Simulation summary

[DFT (LDA)] cubic CrIr₃ [Pm3̄m, cubic]: density of states N(E) averaged over approximately E_F ± 0.2 eV = 0.710 states/eV per atom, Fermi-surface average of v_F = 5.564 10⁵ m/s, spin polarization near E_F = 37.39 %, largest on-site spin moment = 1.460 Bohr magnetons
[DFT-r2SCAN] monoclinic Ta₆Mo [C2/m, monoclinic], +3% uniaxial strain parallel to [010]: density of states N(E) averaged over approximately E_F ± 0.2 eV = 1.079 states/eV per atom, ΔE vs. the undeformed cell = 7.694 meV atom⁻¹, axial stress under uniaxial loading (tensile positive) = 4.940 GPa
[DFT-PBE] monoclinic Zr₅CN₄ [C2/m, monoclinic], biaxially strained by +3% in the (001) plane, cell otherwise fixed: density of states N(E) averaged over approximately E_F ± 0.2 eV = 0.319 states/eV per atom, ΔE vs. the undeformed cell = 37.62 meV atom⁻¹, mean in-plane stress σ_∥ (positive = tensile) = 14.89 GPa
[PBE+D3(BJ)] trigonal BaCd₂Sb₂ [P3̄m1, trigonal] (remark: doubtful): density of states N(E) averaged over approximately E_F ± 0.2 eV = 0.033 states/eV per atom
[RPBE] orthorhombic ScNbH₂ [Pmmm, orthorhombic]: density of states N(E) averaged over approximately E_F ± 0.2 eV = 0.456 states/eV per atom, Fermi-surface average of v_F = 3.190 10⁵ m/s
[DFT-PBE] Zr3V2CN4 [R-3m]: density of states N(E) averaged over approximately E_F ± 0.2 eV = 0.459 states/eV per atom
[revPBE] C15 MgZn2 [Fd-3m], -3% biaxial strain in the (001) plane: density of states N(E) averaged over approximately E_F ± 0.2 eV = 0.245 states/eV per atom
[DFT (LDA)] TiMoSe4 [P-6m2], +2% uniaxial strain along [0001] (remark: doubtful): density of states N(E) averaged over approximately E_F ± 0.2 eV = 0.222 states/eV per atom
[DFT-PBE] hexagonal NiCu [P6̄m2, hexagonal], under biaxial strain of -2% in the (0001) plane (remark: doubtful): density of states N(E) averaged over approximately E_F ± 0.2 eV = 1.185 states/eV per atom
[DFT-PBEsol] WFe2B4 [Immm]: density of states N(E) averaged over approximately E_F ± 0.2 eV = 0.496 states/eV per atom, spin polarization near E_F = -53.34 %, largest on-site spin moment = 0.656 Bohr magnetons
[DFT-PBEsol] orthorhombic PtPdSi₂ [Pmn2₁, orthorhombic], -1% uniaxial strain parallel to [100]: density of states N(E) averaged over approximately E_F ± 0.2 eV = 0.264 states/eV per atom, ΔE vs. the undeformed cell = 0.643 meV atom⁻¹, axial stress under uniaxial loading (tensile positive) = -1.101 GPa
[DFT (LDA)] cubic Cd₃In [Pm3̄m, cubic]: density of states N(E) averaged over approximately E_F ± 0.2 eV = 0.311 states/eV per atom, Fermi-surface average of v_F = 14.07 10⁵ m/s, Hill-averaged shear modulus G_H = 5.51 GPa, Young's modulus (Voigt–Reuss–Hill average) = 16.05 GPa, elastic constant C11 = 95.92 GPa, elastic constant C12 = 46.86 GPa
[WC] orthorhombic NaCuGaS₃ [Imm2, orthorhombic]: density of states N(E) averaged over approximately E_F ± 0.2 eV = 0.439 states/eV per atom
[DFT-PBE] tetragonal ZrTaCN [P4/mmm, tetragonal]: density of states N(E) averaged over approximately E_F ± 0.2 eV = 0.326 states/eV per atom, Fermi-surface average of v_F = 8.718 10⁵ m/s
[DFT-r2SCAN] tetragonal Pb₂PdHgO₄ [P4/mmm, tetragonal] (remark: doubtful): density of states N(E) averaged over approximately E_F ± 0.2 eV = 0.158 states/eV per atom
[DFT-PBEsol] BaPbNb2O6 [P4mm]: density of states N(E) averaged over approximately E_F ± 0.2 eV = 0.291 states/eV per atom